Computed values

BaSr<sub>5</sub>O<sub>6</sub> (Cmmm)
functional: HSE06 hybrid DFT
magnetic moment: 0.00 μB per atom

Mn<sub>4</sub>FeOs (Cmmm)
functional: r2SCAN meta-GGA
volumetric mass density: 9.65 g/cc
energy of cohesion: 4.29 eV per atom
DOS at the Fermi level: 0.54 per eV per atom

Rb<sub>2</sub>PtAs<sub>2</sub> (Cmcm)
functional: HSE06 hybrid DFT
computed E<sub>g</sub>^dir: 1.28 eV

K2Cu2Cd(CN)6 (C2/m)
functional: DFT (PBEsol)
computed E<sub>g</sub>^dir: 2.79 eV